Simulation summary

Within scalar-relativistic CCSD(T), a pair of neutral F and Cr atoms in vacuum (lowest-lying state found, measured from the free-atom dissociation limit) (remark: not checked against measurements) is found to have a pair potential V(r) at r = 1 Å of 28.72 eV, a pair potential V(r) at r = 1.1 Å of 16.29 eV, a pair potential V(r) at r = 1.2 Å of 7.850 eV, a pair potential V(r) at r = 1.3 Å of 2.182 eV, a pair potential V(r) at r = 1.4 Å of -1.289 eV and a pair potential V(r) at r = 1.5 Å of -3.291 eV. a single Cu adatom on monolayer MoS2 under 1.5% of biaxial tension was studied in HSE06+D3(BJ)//r²SCAN+rVV10 (remark: the same calculation in r2SCAN+rVV10 missed its lab check on metal adatoms), where its adsorption energy referenced to the isolated gas-phase atom (negative if bound) equals -1.625 eV. An O atom (bonded to 2 Ga and 1 Zn; 2.66 Å from the defect) at an O vacancy (charge 0; the missing O was bonded to 1 Ga and 3 Zn; nearest metals Ga at 1.4 Å, Zn at 1.7 Å, Zn at 2.0 Å, Zn at 2.2 Å and In at 2.9 Å) in amorphous phase of In-Ga-Zn-O with 1:1:2 cation stoichiometry was studied in LAK on r²SCAN geometries (remark: such values missed their lab check; a learned potential made the glass), where its ¹⁷O quadrupolar coupling constant C_Q equals 5.24 MHz. Within RPBE, the Ca vacancy on Ca/Si-terminated CrB-type CaSi(001) (ideal cut) (remark: the same calculation in r2SCAN missed its lab check on pure metals' adatoms; its lowest form is Si vacancy plus Si on Ca's site; this ideal face wouldn't be stable in equilibrium) is found to have a migration energy barrier in the [100] direction of 1.33 eV and a migration energy in the [100] direction referenced to the lowest metastable state on the path of 0.80 eV. the gas-phase dissociative electron attachment e⁻ + SiMe(OEt)3 → SiMe(OEt)2⁻ + OEt was studied in ωB97M-V//ωB97X-D3(BJ) (remark: not checked against measurements; a structure keeps a stray imaginary mode), where its thermochemical threshold at 0 K equals 3.99 eV. A Ga atom (bonded to 4 O; 2.72 Å from the defect) at an O vacancy (charge 0; the missing O was bonded to 1 In and 2 Ga; nearest metals Ga at 1.6 Å, In at 1.6 Å, Ga at 2.7 Å, Ga at 3.0 Å and In at 3.2 Å) in a-InGaO (In:Ga = 1:1) was studied in r2SCAN (remark: such values missed their lab check; a learned potential made the glass), where its gallium-71 quadrupolar coupling C_Q equals -27.1 MHz and its electric field gradient asymmetry parameter equals 0.80. An O atom (bonded to 3 Ga; 3.58 Å from the defect) at interstitial H (charge -1; as a hydroxyl; nearest metals Zn at 2.5 Å, Ga at 2.5 Å, Ga at 2.6 Å, Ga at 2.8 Å and Ga at 3.2 Å) in amorphous phase of In-Ga-Zn-O with 2:3:1 cation stoichiometry was studied in HSE06 on r²SCAN geometries (remark: such values missed their lab check; a learned potential made the glass; metals trap two of the electrons, and in HSE06 such forms are almost never as stable as charge +1), where its ¹⁷O quadrupolar coupling constant C_Q equals 5.61 MHz. Within PBEsol + Landauer transport, the asymmetric 52.2° grain boundary (5 -11 3)/(-5 -9 7) (Σ31) in fluorite CoSi2 (remark: the same calculation in r2SCAN missed its lab check on pure metals' clean boundaries; may depend on the cell's size; may not be converged) is found to have a resistance-area product of 2.11 fΩ m², a mean electron reflection probability for incidence from the (5 -11 3) grain of 63.1 %, a mean electron reflection probability for incidence from the (-5 -9 7) grain of 63.7 % and a Landauer G/A of 0.3002 ×10¹⁵ S/m².